Calculated properties

According to GGA-PBEsol, neutral plutonium on the rhodium site (Pu_Rh) in PuRh₃ in Pm-3m (calculated in a cell of 32 atoms) has a density of states within about 0.4 eV of the Fermi energy of 2.167 states/eV per atom, a spin polarization near the Fermi level of 67.78 %, a net magnetic moment of the simulation cell (spin only) of 31.41 Bohr magnetons and a maximum atom-resolved spin moment of 4.260 Bohr magnetons.

According to GGA-PBEsol, ordered Ge₀.₅Si₄.₅C in Pmm2 has a density of states within about 0.4 eV of the Fermi energy of 0.075 states/eV per atom.

At the HSE level, ZrTi3CrC5 in R3m shows a density of states within about 0.4 eV of the Fermi energy of 0.164 states/eV per atom.

According to HSE, Ta substituting for Nb in CaNb2Ir2 in I4/mmm (1 in 10) has a density of states within about 0.4 eV of the Fermi energy of 0.396 states/eV per atom.